| Crystal | Space group | Case | Functional | Result |
|---|---|---|---|---|
| NbMoS3Se | Cm | P substituting for Se (next to 3 Mo), 1 in 6 | r2SCAN+rVV10 | mean density of states in a window of roughly ±0.4 eV centred on EF 0.409 states/eV per atom; spin polarization near the Fermi level 6.61 %; net spin magnetic moment per cell 1.691 Bohr magnetons; max. atomic spin moment ms 0.242 Bohr magnetons |
| Hf₄MoC₅ | R3̄m | - | DFT-PBEsol | mean density of states in a window of roughly ±0.4 eV centred on EF 0.226 states/eV per atom |
| FeNiGa₂ | P4/mmm | - | DFT-r2SCAN | mean density of states in a window of roughly ±0.4 eV centred on EF 0.463 states/eV per atom |
| TiMo₂Se₆ | P3m1 | neutral missing Mo atom (site 1 of 2), 36-atom cell | HISS | mean density of states in a window of roughly ±0.4 eV centred on EF 0.256 states/eV per atom |
| La₂CoIn | Cmcm | - | vdW-DF2 | mean density of states in a window of roughly ±0.4 eV centred on EF 0.804 states/eV per atom |
| Sc₄Sb₃Te | Cmmm | - | DFT-r2SCAN | mean density of states in a window of roughly ±0.4 eV centred on EF 0.351 states/eV per atom |
| MgSc₃Pd₁₂ | P4/mmm | - | DFT-PBEsol | mean density of states in a window of roughly ±0.4 eV centred on EF 0.775 states/eV per atom |
| Ti6Al2N | Fm-3m | neutral Ti vacancy, 36-atom cell | DFT-PBEsol | mean density of states in a window of roughly ±0.4 eV centred on EF 1.024 states/eV per atom |